Formula & Symmetry & Case & Theory & Remark & Magnetic moment per atom [μ_B/atom] \\
\hline
NiMnSc₂O₆ & P2₁/c & - & hybrid DFT (HSE06) & not the ground state & 0.50 \\
ZnFe₈ & I4/mmm & (100) slab, 8.4 Å thick & HISS & - & 2.68 \\